{"formula": "Zr2Ni2GeSi", "sg": "#99", "xc": "GGA-PBEsol", "energy of formation [eV per atom]": -0.89}
{"formula": "Au3SbSe4", "sg": "#121", "xc": "DFT-LDA", "remark": "doubtful: it includes the strain energy of another functional's geometry", "energy of formation [eV per atom]": 0.10}
{"formula": "Pb2CGe", "sg": "#186", "xc": "LDA+SOC", "remark": "doubtful: it includes the strain energy of another functional's geometry", "energy of formation [eV per atom]": 1.10}
{"formula": "CsAlSeS", "sg": "#40", "xc": "GGA-PBEsol", "energy of formation [eV per atom]": -1.25}
{"formula": "BaSr3Ag4In4", "sg": "#6", "xc": "r2SCAN meta-GGA", "energy of formation [eV per atom]": -0.42}
{"formula": "HfNi2Si2", "sg": "I4/mmm", "xc": "r2SCAN+rVV10", "energy of formation [eV per atom]": -0.79}
{"formula": "Hf2GeN", "sg": "#194", "xc": "optB88-vdW", "energy of formation [eV per atom]": -1.26}
{"formula": "Ti3C", "sg": "#71", "xc": "SCAN+rVV10", "remark": "doubtful: it includes the strain energy of another functional's geometry", "energy of formation [eV per atom]": -0.52}
{"formula": "ScTi2Si2", "sg": "#127", "xc": "r2SCAN+SOC", "energy of formation [eV per atom]": -0.72}
{"formula": "GaAl2As3", "sg": "#157", "xc": "PET-MAD-S 1.6 (machine-learned potential)", "energy of formation [eV per atom]": -0.55}
{"formula": "ZnSe", "sg": "#87", "xc": "SevenNet-l3i5 (machine-learned potential)", "energy of formation [eV per atom]": -0.58, "measured": "ZnSe (stilleite, F-43m): formation enthalpy = -163 kJ/mol"}
{"formula": "CaCd3O4", "sg": "#47", "xc": "HSE06 hybrid DFT", "energy of formation [eV per atom]": -1.54}
{"formula": "LaAg5", "sg": "#191", "xc": "optB88-vdW", "energy of formation [eV per atom]": -0.16}
{"formula": "alpha-SrUO4", "xc": "GGA-PBEsol", "energy of formation [eV per atom]": -3.25, "measured": "formation enthalpy = -1990.3 kJ/mol, or -3.438 eV/atom (α, 298.15 K, solution calorimetry)"}
{"formula": "SnAs2O6F2", "sg": "#164", "xc": "optB86b-vdW", "remark": "doubtful: it includes the strain energy of another functional's geometry", "energy of formation [eV per atom]": -1.50}
{"formula": "MgTiTa", "sg": "#129", "xc": "MACE-MPA-0 (machine-learned potential)", "energy of formation [eV per atom]": 0.07}
{"formula": "SrCO3", "sg": "#11", "xc": "GGA-PBEsol", "energy of formation [eV per atom]": -2.36, "measured": "SrCO3 (strontianite, Pnma): formation enthalpy = -1218.7 kJ/mol (298 K)"}
{"formula": "AgRhPt2Al4", "sg": "#99", "xc": "optB86b-vdW", "remark": "doubtful: it includes the strain energy of another functional's geometry", "energy of formation [eV per atom]": -0.74}
{"formula": "NiAg2Sn2", "sg": "#187", "xc": "r2SCAN-L", "energy of formation [eV per atom]": 0.02}
{"formula": "GeSn4C", "sg": "#8", "xc": "HSE06 hybrid DFT", "energy of formation [eV per atom]": 0.45}
{"formula": "TaMoAu2", "sg": "#47", "xc": "MS2", "remark": "doubtful: it includes the strain energy of another functional's geometry", "energy of formation [eV per atom]": 0.06}
{"formula": "Na2PbCl4", "sg": "#65", "xc": "PET-OMAD-S (machine-learned potential)", "energy of formation [eV per atom]": -1.52}
{"formula": "LiYPdGe", "sg": "#216", "xc": "SevenNet-0 (machine-learned potential)", "energy of formation [eV per atom]": -0.73}
{"formula": "Y6Al2C", "sg": "#225", "xc": "GGA-PBEsol", "energy of formation [eV per atom]": -0.35}
{"formula": "YAuO2", "sg": "#166", "xc": "RPA@r2SCAN", "energy of formation [eV per atom]": -2.44}
{"formula": "WNbS4", "sg": "#187", "xc": "r2SCAN+D3(BJ)", "energy of formation [eV per atom]": -1.12}
{"formula": "AgCd2InS4", "sg": "I-42m", "xc": "GGA-PBEsol", "energy of formation [eV per atom]": -0.54}
{"formula": "K2GeClBr3", "sg": "Immm", "xc": "BEEF-vdW", "energy of formation [eV per atom]": -1.47}
{"formula": "In6AsPS4", "sg": "C2/m", "xc": "r2SCAN meta-GGA", "energy of formation [eV per atom]": -0.47}
{"formula": "AlGa4N4P", "sg": "#8", "xc": "PET-OMat-S (machine-learned potential)", "energy of formation [eV per atom]": -0.54}
{"formula": "Hg7Se3Te4", "sg": "#160", "xc": "rMS-RPBEl", "remark": "doubtful: it includes the strain energy of another functional's geometry", "energy of formation [eV per atom]": -0.18}
{"formula": "In2CO", "sg": "R-3m", "xc": "BEEF-vdW", "energy of formation [eV per atom]": -0.03}